DFT results

Within vdW-DF2, the iron aluminum fluoride FeAlF5 (Immm) (+0.75% uniaxial strain parallel to [010]) is found to have a magnetic moment of 0.57 Bohr magnetons per atom.

Within SevenNet-0 (machine-learned potential), GeNi6Pt2Si7 (Pm) (-1% biaxial strain parallel to (001)) is found to have a volume of 13.1 Å³ per atom.